Sc₃N₂ (space group P3̄m1, #164), ε_biax = +1% in the (0001) plane; r2SCAN; average DOS within approximately ±0.2 eV of the Fermi level 0.325 states/eV per atom; E(ε) − E(0) 3.196 meV atom⁻¹; mean in-plane normal stress in the tension-positive convention 3.548 GPa